Simulation summary

| formula | symmetry | method | remark | result |
|---|---|---|---|---|
| trigonal AgNbF<sub>6</sub> | P-31c | DFT (r2SCAN) | - | elastic constant C<sub>11</sub> 12.9 GPa; elastic constant C<sub>12</sub> 5.3 GPa; elastic constant C<sub>13</sub> 9.6 GPa; elastic constant C<sub>33</sub> 20.5 GPa; elastic constant C<sub>44</sub> 10.5 GPa; elastic constant C<sub>15</sub> -4.2 GPa |
| monoclinic C<sub>3</sub>H<sub>5</sub>KO<sub>4</sub> | P2<sub>1</sub>/c | r²SCAN+rVV10 | - | elastic constant C<sub>11</sub> 37.7 GPa; elastic constant C<sub>12</sub> 17.5 GPa; elastic constant C<sub>13</sub> 22.5 GPa; elastic constant C<sub>22</sub> 43.0 GPa; elastic constant C<sub>23</sub> 17.9 GPa; elastic constant C<sub>33</sub> 37.9 GPa |
| Cu2Se3S | Pm | DFT (r2SCAN) | - | elastic constant C<sub>11</sub> 138 GPa; elastic constant C<sub>12</sub> 48.8 GPa; elastic constant C<sub>13</sub> 68.3 GPa; elastic constant C<sub>22</sub> 105 GPa; elastic constant C<sub>23</sub> 56.0 GPa; elastic constant C<sub>33</sub> 95.2 GPa |
| tetragonal BaAgIn<sub>6</sub> | P4/mmm | DFT (r2SCAN) | - | elastic constant C<sub>11</sub> 65.3 GPa; elastic constant C<sub>12</sub> 33.0 GPa; elastic constant C<sub>13</sub> 32.1 GPa; elastic constant C<sub>33</sub> 85.7 GPa; elastic constant C<sub>44</sub> 21.2 GPa; elastic constant C<sub>66</sub> 17.4 GPa |
| monoclinic C<sub>10</sub>H<sub>16</sub>Cl<sub>2</sub>N<sub>4</sub> | C2/c | r²SCAN+rVV10 | - | elastic constant C<sub>46</sub> -1.7 GPa |
| rhombohedral Sc<sub>4</sub>MgPdAl<sub>2</sub> | R-3m | DFT (r2SCAN) | - | elastic constant C<sub>11</sub> 152 GPa; elastic constant C<sub>12</sub> 51.9 GPa; elastic constant C<sub>13</sub> 34.3 GPa; elastic constant C<sub>33</sub> 177 GPa; elastic constant C<sub>44</sub> 35.3 GPa; elastic constant C<sub>14</sub> -15.7 GPa |
| rhombohedral MgAg<sub>6</sub> | R-3m | DFT (r2SCAN) | elastically unstable | elastic constant C<sub>11</sub> 145 GPa; elastic constant C<sub>12</sub> 75.6 GPa; elastic constant C<sub>13</sub> 55.8 GPa; elastic constant C<sub>33</sub> 167 GPa; elastic constant C<sub>44</sub> 15.2 GPa; elastic constant C<sub>14</sub> 27.6 GPa |
| orthorhombic MoIrPt | Imm2 | DFT (r2SCAN) | - | elastic constant C<sub>11</sub> 605 GPa; elastic constant C<sub>12</sub> 235 GPa; elastic constant C<sub>13</sub> 117 GPa; elastic constant C<sub>22</sub> 499 GPa; elastic constant C<sub>23</sub> 254 GPa; elastic constant C<sub>33</sub> 515 GPa |
| monoclinic Cu<sub>2</sub>HfSe<sub>3</sub> | C2/m | DFT (r2SCAN) | - | elastic constant C<sub>44</sub> 19.1 GPa; elastic constant C<sub>55</sub> 26.3 GPa; elastic constant C<sub>66</sub> 24.0 GPa; elastic constant C<sub>15</sub> 16.6 GPa; elastic constant C<sub>25</sub> 8.9 GPa; elastic constant C<sub>35</sub> 9.4 GPa |
| tetragonal CuMg<sub>30</sub>MnO<sub>32</sub> | P4/mmm | r²SCAN+U | - | elastic constant C<sub>11</sub> 273 GPa; elastic constant C<sub>12</sub> 127 GPa; elastic constant C<sub>13</sub> 96.4 GPa; elastic constant C<sub>33</sub> 318 GPa; elastic constant C<sub>44</sub> 151 GPa; elastic constant C<sub>66</sub> 147 GPa |
| orthorhombic Ba<sub>4</sub>Gd<sub>2</sub>Cd<sub>3</sub>S<sub>10</sub> | Cmc2<sub>1</sub> | r²SCAN+rVV10 | - | elastic constant C<sub>44</sub> 20.8 GPa; elastic constant C<sub>55</sub> 31.6 GPa; elastic constant C<sub>66</sub> 28.0 GPa |
| monoclinic MnIn<sub>2</sub>AlS<sub>6</sub> | C2/c | DFT (r2SCAN) | - | elastic constant C<sub>46</sub> 10.1 GPa |
| tetragonal Ni<sub>5</sub>SiTe<sub>2</sub> | I4/mmm | r²SCAN+rVV10 | - | elastic constant C<sub>11</sub> 151 GPa; elastic constant C<sub>12</sub> 8.7 GPa; elastic constant C<sub>13</sub> 33.3 GPa; elastic constant C<sub>33</sub> 58.5 GPa; elastic constant C<sub>44</sub> 36.2 GPa; elastic constant C<sub>66</sub> 46.4 GPa |
| monoclinic CaFeAl<sub>11</sub> | C2/m | DFT (r2SCAN) | - | elastic constant C<sub>44</sub> 48.3 GPa; elastic constant C<sub>55</sub> 46.0 GPa; elastic constant C<sub>66</sub> 47.8 GPa; elastic constant C<sub>15</sub> 0.4 GPa; elastic constant C<sub>25</sub> -6.5 GPa; elastic constant C<sub>35</sub> 2.9 GPa |
| monoclinic PtTiS<sub>4</sub> | C2/m | r²SCAN+rVV10 | - | elastic constant C<sub>11</sub> 37.6 GPa; elastic constant C<sub>12</sub> 21.0 GPa; elastic constant C<sub>13</sub> 25.1 GPa; elastic constant C<sub>22</sub> 167 GPa; elastic constant C<sub>23</sub> 22.0 GPa; elastic constant C<sub>33</sub> 97.1 GPa |
| monoclinic As<sub>2</sub>Se<sub>3</sub> | P2<sub>1</sub>/m | r²SCAN+rVV10 | - | elastic constant C<sub>44</sub> 12.4 GPa; elastic constant C<sub>55</sub> 15.7 GPa; elastic constant C<sub>66</sub> 28.0 GPa; elastic constant C<sub>15</sub> 8.5 GPa; elastic constant C<sub>25</sub> -7.6 GPa; elastic constant C<sub>35</sub> 0.7 GPa |
| hexagonal Zr<sub>3</sub>RuRh<sub>2</sub>Ga<sub>3</sub> | P-62m | DFT (r2SCAN) | - | elastic constant C<sub>11</sub> 264 GPa; elastic constant C<sub>12</sub> 139 GPa; elastic constant C<sub>13</sub> 127 GPa; elastic constant C<sub>33</sub> 193 GPa; elastic constant C<sub>44</sub> 72.2 GPa |
| orthorhombic SrNb<sub>2</sub>O<sub>6</sub> | Pbam | DFT (r2SCAN) | - | elastic constant C<sub>44</sub> 54.0 GPa; elastic constant C<sub>55</sub> 73.6 GPa; elastic constant C<sub>66</sub> 66.6 GPa |
| CaSnF6 | P312 | DFT (r2SCAN) | - | elastic constant C<sub>11</sub> 40.3 GPa; elastic constant C<sub>12</sub> 19.9 GPa; elastic constant C<sub>13</sub> 31.2 GPa; elastic constant C<sub>33</sub> 77.7 GPa; elastic constant C<sub>44</sub> 40.4 GPa; elastic constant C<sub>15</sub> 10.0 GPa |
| tetragonal VPt<sub>2</sub>Au | P4/mmm | DFT (r2SCAN) | - | elastic constant C<sub>11</sub> 355 GPa; elastic constant C<sub>12</sub> 116 GPa; elastic constant C<sub>13</sub> 146 GPa; elastic constant C<sub>33</sub> 254 GPa; elastic constant C<sub>44</sub> 54.6 GPa; elastic constant C<sub>66</sub> 43.7 GPa |
| monoclinic CsAlF<sub>4</sub>·2H<sub>2</sub>O | C2/c | DFT (r2SCAN) | - | elastic constant C<sub>46</sub> 5.5 GPa |
| orthorhombic V<sub>12</sub>PdSi<sub>3</sub> | Pmmm | DFT (r2SCAN) | - | elastic constant C<sub>44</sub> 92.3 GPa; elastic constant C<sub>55</sub> 98.8 GPa; elastic constant C<sub>66</sub> 87.3 GPa |
| monoclinic Ti<sub>8</sub>C<sub>2</sub>N | C2/m | DFT (r2SCAN) | - | elastic constant C<sub>44</sub> 88.4 GPa; elastic constant C<sub>55</sub> 92.4 GPa; elastic constant C<sub>66</sub> 59.9 GPa; elastic constant C<sub>15</sub> -8.6 GPa; elastic constant C<sub>25</sub> 5.9 GPa; elastic constant C<sub>35</sub> -4.1 GPa |
| orthorhombic SrMgAl | Imma | DFT (r2SCAN) | - | elastic constant C<sub>44</sub> 33.3 GPa; elastic constant C<sub>55</sub> 29.4 GPa; elastic constant C<sub>66</sub> 22.9 GPa |